Computed values

Compound & Symmetry & Case & Theory & Remark & Result & experiment \\
\hline
B2 HfCo & Pm-3m & (110) surface, 13.4 Å film & GGA-PBE & - & surface energy 1.69 J/m² & - \\
crocoite (lead(II) chromate) & - & (001) slab, slab thickness = 6.9 Å & GGA-PBEsol & doubtful & average nearest-neighbor distance 1.777 Å; film thickness (nucleus to nucleus) 6.473 Å; minimum nearest-neighbour distance 1.603 Å & - \\
CsCl-type MnPd & - & neutral Mn_Pd defect, supercell size: 32 atoms & GGA-PBE & - & mean outward displacement of first-shell atoms from the defect site 0.007 Å; largest displacement magnitude among host-lattice atoms 0.047 Å & - \\
HfTaNbC3 & P3m1 & (11-20) surface, 9.5 Å film & GGA-PBE & doubtful: it includes the strain energy of another functional's geometry & surface energy 3.43 J/m² & - \\
FeCo2 & No. 164 & - & revPBE & doubtful: it includes the strain energy of another functional's geometry & E_form 0.07 eV per atom & - \\
cobalt monoboride & No. 62 & - & revPBE & - & D(E) averaged from about 0.4 eV below to about 0.4 eV above EF 0.309 states/eV per atom & - \\
α-cristobalite SiO2 & P41212 & (001) surface, 7.1 Å film & GGA-PBE & - & electron affinity χ 4.62 eV & SiO2 (amorphous): electron affinity 0.9 eV (300 K, approximate) \\
vanadium(IV) sulfide & No. 164 & two-dimensional (2D) nanosheet, 2-layer stack & GGA-PBEsol & - & D(E) averaged from about 0.2 eV below to about 0.2 eV above EF 0.692 states/eV per atom & - \\
H-phase Ti2AlC(10-10) slab & - & slab thickness = 8.0 Å & GGA-PBE & - & vacuum work function 3.84 eV & - \\
InAl4As4Sb(010) slab & No. 44 & slab thickness = 8.2 Å & LDA & - & surface energy 0.77 J/m² & - \\
Pd2HgCoO4(100) slab & No. 12 & slab thickness = 17.7 Å & PET-OMAD-S (machine-learned potential) & - & surface energy 1.66 J/m² & - \\
C15 TiCo2 & No. 227 & vanadium-on-Ti substitution, 1 of 8 replaced & GGA-PBEsol & - & D(E) averaged from about 0.4 eV below to about 0.4 eV above EF 1.451 states/eV per atom; spin polarization ratio near the Fermi energy 0.14 %; maximum spin magnetic moment on a single atom 0.309 μ_B & - \\